Computed values

Compound; Symmetry; Method; Remark; Onset of direct absorption at 1 per μm [eV]; Calculated onset above band gap [eV]; Onset of direct absorption at 10 per μm [eV]; Direct absorption at 589 nm [per μm]; Efficiency of an ideal solar cell 0.5 μm thick by direct absorption [%]
CuF6Pb; P-1, #2; r2SCAN shifted to the HSE06 gap; -; 2.84; 0.05; 2.90; 0.00; 6.5
Cs2K3PuO6; C2/m; r2SCAN shifted to the HSE06 gap; -; 3.54; 0.09; 3.61; 0.00; 1.1
Pr2O2(CN2); P-3m1; r2SCAN shifted to the HSE06 gap; 4f levels left out; 5.31; 0.39; 5.70; 0.00; 0.0
Br6KSmSr; P-31c, #163; r2SCAN+rVV10 shifted to the HSE06 gap; 4f levels left out; 5.62; 0.13; 5.69; 0.00; 0.0